Computed values

AlIn2P3 (P6322) | DFT (LDA) (remark: doubtful: the cell and its end members may not have kept one structure) | ΔE_mix vs. P63/mmc AlP and P63/mmc InP 66.40 meV per atom